## InAlPSb (P-4m2, No. 115)
LDA results
Debye temperature derived from elastic moduli: 290.2 K